{"compound": "(100) B10 N4 O9 surface", "space_group": "Amm2, #38", "method": "r2SCAN", "γ_surf [J/m²]": 0.04}
{"compound": "β-Mg3As2", "space_group": "P-3m1, #164", "method": "HSE06", "computed minimum direct band gap [eV]": 1.73, "bandgap calculated with spin–orbit coupling (SOC) [eV]": 1.51, "lab value": "Mg3As2 (cubic, Ia-3): band gap = 2.6 eV"}
{"compound": "Ba5In3HfTa3O18", "space_group": "P1", "method": "r2SCAN", "net spin moment [μB per atom]": 0.00}
{"compound": "Ge1 Hf1 Sb6 Te12", "space_group": "P3m1, #156", "method": "r2SCAN+rVV10", "modulus of rigidity (G) [GPa]": 18, "Young's modulus [GPa]": 45}
{"compound": "Li-Ru-Al compound LiRuAl2", "space_group": "Fm-3m, #225", "method": "PBEsol", "formation energy from the elements [eV per atom]": -0.47}
{"compound": "Ca6Zr7Tc(BO3)14", "space_group": "P1", "method": "r2SCAN", "formation energy from the elements [eV per atom]": -3.04}
{"compound": "BiCuO2", "space_group": "P21/m", "method": "r2SCAN+U+rVV10", "computed band gap Eg [eV]": 1.39}
{"compound": "CrTiO4 (chromium titanium oxide)", "space_group": "Cmmm, #65", "method": "r2SCAN", "formation energy from the elements [eV per atom]": -2.70}